DFT results

compound & system & functional & remark & result \\
\hline
hydroxyl-covered α-Al2O3(1-102) bearing 4.1 bridging and 4.1 terminal OH per nm² & Cl atom (bonded to Al of the surface; accepting 2 H bonds from O) of reacted SiMe3Cl (split into C3H9Si (on O) and Cl (on Al)), surface coverage 0.82 nm⁻² & HSE06 ΔSCF on r2SCAN+rVV10 geometries & not checked against measurements; other products may be lower & ΔBE(Cl 2p3/2) relative to gas-phase (CH3)3SiCl (Cl bonded to Si) -1.71 eV \\
hydroxylated anatase TiO2(001), with 4.7 terminal OH per nm² & Cl atom (bonded to Al; accepting an H bond from O) of intact adsorbed AlMe2Cl, coverage 0.78 per nm² & PBEsol ΔSCF on r2SCAN+rVV10 geometries & not checked against measurements; the real surface's full reconstruction is left out; at best metastable, as a reacted form is lower & EB(Cl 2p3/2) minus EB of Cl bonded to Al in gaseous AlMe2Cl -1.59 eV \\
Si(100)-2×1 surface saturated with H–Si–Si–OH dimers, all oriented the same way within a row & Cl atom (bonded to Al; one of 2 alike) of intact adsorbed AlMeCl2, surface coverage 0.85 nm⁻² & r2SCAN ΔSCF on r2SCAN+rVV10 geometries & not checked against measurements; the surface is metastable, as it has a lower form & core-level Cl 2p3/2 binding-energy shift (relative to Cl bonded to Al in gaseous AlMeCl2) -2.62 eV; initial-state part of the Cl 2p3/2 shift (relative to Cl bonded to Al in gaseous AlMeCl2) -1.00 eV; final-state (screening) part of the Cl 2p3/2 shift (relative to Cl bonded to Al in gaseous AlMeCl2) -1.62 eV \\
bare (001) surface of C54-TiSi2 & Cl atom (in Cl4Ta; bonded to Ta, and to Ti of the surface; Cl-Ta 2.53 Å, Cl-surface Ti 2.90 Å) of reacted TaCl5 (split into Cl4Ta (on Si and Ti) and Cl (on Ti)), surface coverage 0.64 nm⁻² & RPBE ΔSCF on r2SCAN+rVV10 geometries & not checked against measurements; the thin slab distorts; the surface is metastable, as it has a lower form; other products may be lower & ΔEB(Cl 2p3/2) + Φ(adsorbate-free surface), relative to the average over 5 Cl bonded to Ta in gaseous TaCl5 -3.37 eV \\
hydroxylated wz-ZnO(0001) (5.6 μ-OH nm⁻²) & Cl atom (bonded to Si; accepting an H bond from O) of intact adsorbed SiHCl3, surface coverage 0.92 nm⁻² & HSE06 ΔSCF on r2SCAN+rVV10 geometries & not checked against measurements; the slab has an unscreened polarization field; at best metastable, as a reacted form is lower; a bond of the surface opens & chemical shift ΔEb of the chlorine 2p3/2 binding energy relative to chlorine bonded to silicon in SiHCl3 vapour -4.44 eV \\
clean hexagonal 4H-SiC(11-20) & Cl atom (bonded to Hf; Cl-Hf 2.33 Å) of intact adsorbed HfCl4, surface coverage 0.93 nm⁻² & HSE06 ΔSCF on r2SCAN+rVV10 geometries & not checked against measurements & chemical shift ΔEb of the chlorine 2p3/2 binding energy relative to chlorine bonded to hafnium in HfCl4 vapour -1.60 eV \\
pristine TiN(100) & Cl atom (in Cl4W; bonded to W, and to Ti of the surface; one of 4 alike) of the adsorbed product of the step WCl5 → WCl4* + Cl*, surface coverage 0.86 nm⁻² & r2SCAN ΔSCF on r2SCAN+rVV10 geometries & not checked against measurements; may be in another magnetic state; the product may have lower forms & Cl 2p3/2 BE shift (after adding the work function of the surface without adsorbates, reference: Cl attached to H in HCl vapor) -5.55 eV; Cl 2p3/2 BE shift, initial-state part (adsorbate-free surface WF added, reference: Cl bonded to H in gas-phase HCl) -1.60 eV; Cl 2p3/2 BE shift due to final-state effects, referenced to Cl bound to H in HCl vapor (WF of the adsorbate-free surface added to the BE) -3.95 eV \\
(10-10)-oriented AlN whose outermost Al atoms each carry one OH and whose outermost N atoms each carry one H & Cl atom (bonded to Si; one of 4 alike) of intact adsorbed SiCl4, surface coverage 1.08 nm⁻² & PBEsol ΔSCF on r2SCAN+rVV10 geometries & not checked against measurements; the surface is metastable, as it has a lower form; at best metastable, as a reacted form is lower & chemical shift ΔEb of the chlorine 2p3/2 binding energy relative to chlorine bonded to silicon in SiCl4 vapour -3.52 eV \\